compound  system  theory  remark  result
vacuum-separated ZrO2 (010) slab containing 6 cation layers and constructed from the monoclinic structure (space group P21/c)  1 added O (peroxo) per side per 27 Å² cell  r²SCAN+rVV10  not checked against measurements  surface energy γ (mean of both faces, relative to the crystal and free O2 at 0 K) 1.49 J/m²; E − E_ref (ref.: bulk monoclinic P21/c with isolated O2 at 0 K) 416.4 meV per cation; energy to add oxygen from O2 to the adsorbate-free film as peroxide, per added atom (negative if downhill) -0.181 eV; vacuum-level difference ΔE_vac between the two sides (absolute value) 0.00 eV; change in ionization potential relative to the bare film (from the bulk VBM, averaged over both surfaces) 0.02 eV
freestanding (101)-oriented HfO2 thin film 8 cation layers thick, cut from the ferroelectric orthorhombic Pca2_1 phase  P along [001], double-sided H2O adsorption (4 per face) with 1 H⁺ removed at P+ and re-adsorbed at P−, all per 36 Å² cell  PBEsol on r²SCAN+rVV10 geometries  not checked against measurements  surface energy γ (mean of both faces, relative to the crystal and free H2O at 0 K) -0.57 J/m²; E − E_ref (ref.: bulk monoclinic P21/c with isolated H2O at 0 K) -101.3 meV per cation; bulk energy of the parent phase with respect to monoclinic P21/c bulk 60.0 meV per cation; total adsorption energy E_ads of H2O per cell, referenced to the clean film (negative = exothermic) -11.530 eV